Simulation summary

Compound & Space group & Theory & Calculated band gap [eV] \\
\hline
half-Heusler TiNiSi & - & GW (G₀W₀@PBE) & 1.1 \\
Li2AgBi & No. 216 & HSE03 & 0.0 \\